Li-Tb-Tl compound Li2TbTl in #225, temperature: 300 | a constant relaxation time in PBEsol with spin-orbit coupling | thermopower of the undoped material at room temperature -19 uV/K